Calculated properties

ordered Cs0.5Rb1.5CrO4 (P-3m1, #164)
functional: r²SCAN shifted to the HSE06 gap
direct absorption onset at α = 1 μm⁻¹: 4.63 eV
calculated blueshift of the absorption onset from the bandgap: 0.09 eV
direct absorption onset at α = 10 μm⁻¹: 4.66 eV
direct absorption coefficient at 589 nm: 0.00 per μm
limiting efficiency of a 0.5-micrometre-thick solar cell based on the direct absorption spectrum: 0.0 %